Simulation summary

With PET-MAD-S 1.6 (machine-learned potential), we obtain for Ga2Al10As3P5Sb4 (Cm, monoclinic) a GH of 36.60 GPa, an aggregate Young's modulus Y (VRH) of 92.48 GPa, a highest zone-center phonon frequency of the computed cell of 439.9 cm^-1, an energy of mixing ΔE_mix (reference states: GaAl5As4Sb2 and GaAl5P4Sb2, both in space group P3m1) of 5.726 meV/atom, a Poisson's ratio (Hill) of 0.263 and an empirically estimated Vickers hardness of 5.527 GPa.
Calculations on ScCoH3 (Cmcm, orthorhombic) with PET-OMat-S (machine-learned potential) yield a GH of 62.42 GPa, an aggregate Young's modulus Y (VRH) of 158.3 GPa, a Poisson's ratio (Hill) of 0.268, a polycrystalline longitudinal sound velocity of 6.573 km/s, a speed of sound (shear waves, polycrystal) of 3.700 km/s and a θD from the mean sound velocity of 618.4 K.
With MACE-MPA-0 (machine-learned potential), we obtain for ZrTiNb2Mn8 (P3m1, trigonal) a GH of 48.44 GPa, an aggregate Young's modulus Y (VRH) of 133.0 GPa, a highest zone-center phonon frequency of the computed cell of 283.4 cm^-1, an energy of mixing ΔE_mix (reference states: ZrNbMn4 and TiNbMn4, both in space group P-3m1) of 5.159 meV/atom, a Poisson's ratio (Hill) of 0.373 and a polycrystalline longitudinal sound velocity of 5.495 km/s.
With SevenNet-l3i5 (machine-learned potential), we obtain for LiBaBiI3Cl3 (P1, triclinic) a GH of 6.04 GPa, an aggregate Young's modulus Y (VRH) of 16.20 GPa, a highest zone-center phonon frequency of the computed cell of 245.8 cm^-1, a Poisson's ratio (Hill) of 0.340, a polycrystalline longitudinal sound velocity of 2.432 km/s and a speed of sound (shear waves, polycrystal) of 1.198 km/s.
Calculations on Co2MgSi (Immm, orthorhombic) with SevenNet-l3i5 (machine-learned potential) yield a GH of 13.30 GPa, an aggregate Young's modulus Y (VRH) of 38.88 GPa, a Poisson's ratio (Hill) of 0.461, a polycrystalline longitudinal sound velocity of 5.505 km/s, a speed of sound (shear waves, polycrystal) of 1.481 km/s and a θD from the mean sound velocity of 221.9 K.
With MACE-MPA-0 (machine-learned potential), we obtain for HfTa2AlC2 (P63/mmc, hexagonal) a GH of 141.5 GPa, an aggregate Young's modulus Y (VRH) of 351.6 GPa, an elastic tensor component C11 of 420.4 GPa, an elastic tensor component C12 of 138.5 GPa, an elastic tensor component C13 of 137.7 GPa and an elastic tensor component C33 of 382.7 GPa.
Calculations on α-PbO2-type GeO2 (Pbcn) with PBEsol yield a GH of 133.4 GPa, an aggregate Young's modulus Y (VRH) of 337.6 GPa, a Poisson's ratio (Hill) of 0.266, a polycrystalline longitudinal sound velocity of 8.164 km/s, a speed of sound (shear waves, polycrystal) of 4.611 km/s and a θD from the mean sound velocity of 727.9 K. Measurements on GeO2 (amorphous) find a Poisson's ratio of 0.192 and a Debye temperature of 307 K (from elastic constants, sound velocities). Measurements on GeO2 (amorphous, vitreous) find a shear modulus of 18.9 GPa (77 K) and a Young's modulus of 45 GPa (77 K). Measurements on GeO2 (rutile, P42/mnm) find a longitudinal speed of sound of 8.56 km/s (293 K, Hill average of single-crystal elastic constants, ultrasonic pulse) and a transverse speed of sound of 4.9 km/s (298 K).
With PBEsol, we obtain for TaNb2VC2 (P3m1) a GH of 94.38 GPa, an aggregate Young's modulus Y (VRH) of 250.1 GPa, an elastic tensor component C11 of 447.1 GPa, an elastic tensor component C12 of 145.2 GPa, an elastic tensor component C13 of 131.1 GPa and an elastic tensor component C33 of 435.0 GPa.
With PET-OMAD-S (machine-learned potential), we obtain for Y5AuTe4 (I4/m, tetragonal) a GH of 27.92 GPa, an aggregate Young's modulus Y (VRH) of 72.66 GPa, an elastic tensor component C11 of 125.7 GPa, an elastic tensor component C12 of 34.23 GPa, an elastic tensor component C13 of 17.34 GPa and an elastic tensor component C33 of 160.5 GPa.
Calculations on Ca4Ag3Bi (R-3m, rhombohedral) with PET-OMat-S (machine-learned potential) yield a GH of 16.66 GPa, an aggregate Young's modulus Y (VRH) of 43.01 GPa, an elastic tensor component C11 of 61.70 GPa, an elastic tensor component C12 of 24.84 GPa, an elastic tensor component C13 of 22.77 GPa and an elastic tensor component C33 of 47.31 GPa.
Calculations on Li4Sc3InTe8 (C2/m, monoclinic) with PET-OMAD-S (machine-learned potential) yield a GH of 24.15 GPa, an aggregate Young's modulus Y (VRH) of 61.00 GPa, a highest zone-center phonon frequency of the computed cell of 316.9 cm^-1, an energy of mixing ΔE_mix (reference states: LiScTe2 and LiInTe2, both in space group Pnnm) of 7.591 meV/atom, a Poisson's ratio (Hill) of 0.263 and a polycrystalline longitudinal sound velocity of 3.741 km/s.
Calculations on YScGa6Al4N12 (C2, monoclinic) with MACE-MPA-0 (machine-learned potential) yield a GH of 75.30 GPa, an aggregate Young's modulus Y (VRH) of 195.3 GPa, a highest zone-center phonon frequency of the computed cell of 697.1 cm^-1, an energy of mixing ΔE_mix (reference states: YGa3Al2N6 and ScGa3Al2N6, both in space group C222) of 1.588 meV/atom, a Poisson's ratio (Hill) of 0.297 and a polycrystalline longitudinal sound velocity of 7.390 km/s.
With PET-MAD-S 1.6 (machine-learned potential), we obtain for Nb4AlGeC2 (P-6m2, hexagonal) a GH of 105.9 GPa, an aggregate Young's modulus Y (VRH) of 266.1 GPa, an elastic tensor component C11 of 295.7 GPa, an elastic tensor component C12 of 89.85 GPa, an elastic tensor component C13 of 151.7 GPa and an elastic tensor component C33 of 268.1 GPa.
With MACE-MPA-0+D3(BJ) (machine-learned potential), we obtain for CsRbCaH4 (Cmcm) a GH of 13.45 GPa, an aggregate Young's modulus Y (VRH) of 34.03 GPa, a highest zone-center phonon frequency of the computed cell of 1300 cm^-1, an energy of mixing ΔE_mix (reference states: Cs2CaH4 and Rb2CaH4, both in space group I4/mmm) of 3.161 meV/atom, a Poisson's ratio (Hill) of 0.265 and a polycrystalline longitudinal sound velocity of 3.796 km/s.
With MACE-MPA-0 (machine-learned potential), we obtain for Ta6Ni7 (R-3m) a GH of 79.52 GPa, an aggregate Young's modulus Y (VRH) of 210.7 GPa, an elastic tensor component C11 of 323.9 GPa, an elastic tensor component C12 of 151.4 GPa, an elastic tensor component C13 of 135.6 GPa and an elastic tensor component C33 of 313.1 GPa.
With r2SCAN, we obtain for CsLiHgSe2 (I-4m2, tetragonal) a GH of 13.98 GPa, an aggregate Young's modulus Y (VRH) of 35.13 GPa, an elastic tensor component C11 of 52.94 GPa, an elastic tensor component C12 of 9.50 GPa, an elastic tensor component C13 of 14.58 GPa and an elastic tensor component C33 of 35.15 GPa.
With SevenNet-0 (machine-learned potential), we obtain for MgBePb2P4 (I-4, tetragonal) a GH of 10.09 GPa, an aggregate Young's modulus Y (VRH) of 28.45 GPa, an elastic tensor component C11 of 57.41 GPa, an elastic tensor component C12 of 45.91 GPa, an elastic tensor component C13 of 50.15 GPa and an elastic tensor component C33 of 70.21 GPa.
Calculations on Mg3HfMn2N6 (C2/m, monoclinic) with SevenNet-l3i5 (machine-learned potential) (remark: not the ground state) yield a GH of 94.75 GPa, an aggregate Young's modulus Y (VRH) of 246.6 GPa, a highest zone-center phonon frequency of the computed cell of 640.4 cm^-1, a Poisson's ratio (Hill) of 0.301, a polycrystalline longitudinal sound velocity of 7.353 km/s and a speed of sound (shear waves, polycrystal) of 3.921 km/s.
Calculations on TiCu2Al4 (R3m, rhombohedral) with EAM (force field) yield a GH of 28.05 GPa, an aggregate Young's modulus Y (VRH) of 75.30 GPa, an elastic tensor component C11 of 140.6 GPa, an elastic tensor component C12 of 70.82 GPa, an elastic tensor component C13 of 52.98 GPa and an elastic tensor component C33 of 99.22 GPa.
Calculations on Mn4CoTe6 (R-3, rhombohedral) with PET-OMat-S (machine-learned potential) yield a GH of 22.71 GPa, an aggregate Young's modulus Y (VRH) of 55.68 GPa, an elastic tensor component C11 of 61.26 GPa, an elastic tensor component C12 of 15.64 GPa, an elastic tensor component C13 of 24.72 GPa and an elastic tensor component C33 of 52.40 GPa.
Calculations on Hf3Mn2Fe (P4/mmm, tetragonal) with SevenNet-l3i5 (machine-learned potential) yield a GH of 14.25 GPa, an aggregate Young's modulus Y (VRH) of 41.45 GPa, an elastic tensor component C11 of 219.1 GPa, an elastic tensor component C12 of 115.3 GPa, an elastic tensor component C13 of 120.3 GPa and an elastic tensor component C33 of 223.0 GPa.
Calculations on WPd3 (Pmmn, orthorhombic) with SevenNet-0 (machine-learned potential) yield a GH of 43.47 GPa, an aggregate Young's modulus Y (VRH) of 122.0 GPa, a Poisson's ratio (Hill) of 0.403, a polycrystalline longitudinal sound velocity of 4.422 km/s, a speed of sound (shear waves, polycrystal) of 1.781 km/s and a θD from the mean sound velocity of 242.2 K.
Calculations on Cs2K2NiO4 (Cm, monoclinic) with PET-OMat-S (machine-learned potential) yield a GH of 9.25 GPa, an aggregate Young's modulus Y (VRH) of 24.18 GPa, a highest zone-center phonon frequency of the computed cell of 559.7 cm^-1, an energy of mixing ΔE_mix (reference states: Cs4NiO4 and K4NiO4, both in space group C2/m) of 23.37 meV/atom, a Poisson's ratio (Hill) of 0.306 and a polycrystalline longitudinal sound velocity of 2.969 km/s.
Calculations on Mg2AgInS4 (Cm, monoclinic) with PBEsol yield a GH of 15.89 GPa, an aggregate Young's modulus Y (VRH) of 43.50 GPa, a Poisson's ratio (Hill) of 0.369, a polycrystalline longitudinal sound velocity of 4.620 km/s, a speed of sound (shear waves, polycrystal) of 2.104 km/s and a θD from the mean sound velocity of 247.9 K.